First-principles data

r²SCAN+rVV10 gives tetragonal AgIn₅Te₈ in #111 a ρ of 5.76 g/cc, an E_compound − E_competing phases of -4 meV per atom and an E_coh per atom of 2.98 eV/atom.
r²SCAN gives hexagonal ZnWN₂ in #186 (temperature: 300) a lattice thermal conductivity along the c axis at 300 K (BTE, r2SCAN) of 11.76 W/m·K.
r²SCAN gives tetragonal BaPd₄Sb₄(001) surface in #87 a γ_surf of 0.53 J m-2.
r²SCANh gives CaBi2O4 in C2/c an E_f of -1.85 eV/atom.
r²SCAN predicts that monoclinic Pt₂TiO₆ in #12 has a volume per atom of 11.2 Å³ per atom.
r²SCAN gives tetragonal HgCdTe₂ in #115 a logarithmic average frequency of the Eliashberg function α²F(ω) from r2SCAN with 0.1 doped holes per atom of 4.6 meV.
AMSET without the carriers' screening of phonons (r²SCAN's bands fitted to HSE06's, with spin-orbit coupling) predicts that rhombohedral BiSiSe₃ in #148 (temperature: 600, bands: hse06, carriers: electrons, doping: 19) has an n-type Seebeck coefficient S (10¹⁹ cm⁻³, 600 K, AMSET) of -219 uV/K, a peak n-type thermoelectric power factor S²σ at 600 K from AMSET of 3.2 μW/(cm K²), an AMSET power factor at 600 K and optimal electron doping along the most favourable axis of 4.6 μW/(cm K²), a best-to-worst-axis S²σ ratio at 600 K from AMSET, at the electron concentration that maximizes the best-axis S²σ of 11.5 and a peak n-type ZT at 600 K with an assumed lattice thermal conductivity of 0.17.
r²SCAN gives hexagonal Al₃Si₉O₃N₁₃(112̄0) surface in #176 a γ_surf of 2.51 J m-2.
HSE06 predicts that orthorhombic RuIr₂ in #62 has a magnetization M of 0.00 μ_B/atom.
PBE0 gives cubic Ra₂LuNbO₆ in #225 a magnetization M of 0.00 μ_B/atom.
HSE06+D3 gives GaSe in I4/mcm a magnetization M of 0.00 μ_B/atom.
r²SCAN gives BaB4O7 in Pnma a magnetization M of 0.00 μ_B/atom.
r²SCAN+rVV10 gives the (11-24) surface of CsAgSe in P63/mmc an ionisation energy of 3.68 eV.
r²SCAN predicts that orthorhombic TlCuCd₂Sb₂Se₂S₄ in #31 has a bulk elastic modulus of 12 GPa.
r²SCAN+rVV10 gives rhombohedral SnS in #160 a ρ of 5.10 g/cc, an E_compound − E_competing phases of 88 meV per atom and an E_coh per atom of 3.70 eV/atom. When SnS (Pnma) is measured, the cohesive energy is 682 kJ/mol (heats of formation). When SnS (orthorhombic, Pnma) is measured, the density is 5.22 g/cm³ (298 K).
r²SCAN predicts that cubic La₆Mg₂₃Si in #225 has an absolute ratio of negative- to positive-Grüneisen mode contributions to thermal expansion at 300 K, calculated with r²SCAN of 0.00 %, a mean linear thermal expansion coefficient at 300 K within the full quasi-harmonic approximation (r2SCAN) of 16.9 10⁻⁶/K and a high-temperature limit of αK_T calculated with r²SCAN of 1.90 MPa/K.